{"formula": "InP", "sg": "No. 216", "case": "ordered alloy with Al substituting for 1 of 8 In atoms, In7AlP8 (F-43m), uncharged cell, pure shear stress on (111) along [11-2], other stresses zero", "xc": "r2SCAN", "strain perpendicular to the slip plane at a shear strain of 42% [%]": -2.4, "strain perpendicular to the slip plane at a shear strain of 45.5% [%]": -2.8}
{"formula": "cubic PdCu", "sg": "No. 221", "case": "fully relaxed (110)[1-11] shear deformation", "xc": "r2SCAN", "remark": "past the first instability in r2SCAN", "strain perpendicular to the slip plane at a shear strain of 12.2% [%]": 1.3, "strain perpendicular to the slip plane at a shear strain of 14% [%]": 1.8}